DD-PBE0 on HSE06 geometries gives an iron interstitial defect (Fe_i) in Si (silicon) (charge 0, spin 1, about Td symmetry, nucleus: Fe with 10 Si at 2.39 to 2.74 Å, part of the defect and with the most spin) (remark: transition-metal guests' couplings missed their lab check; the orbital term is left out, and may be large) an isotropic ⁵⁷Fe hyperfine coupling a of -16.9 MHz and an axial ⁵⁷Fe hyperfine coupling b (A∥ = a + 2b) of 0.00 MHz.